[PBE (216 sites)] NV⁻ center in 3C-SiC with one Sn and two Ge cap atoms under (+0.8, −0.4, +1)% strain: zero-field splitting parameter D = 877.5 MHz, E (ZFS) = 77.3 MHz